Simulation summary

- thortveitite-type yttrium disilicate: GGA-PBEsol formation energy -3.34 eV per atom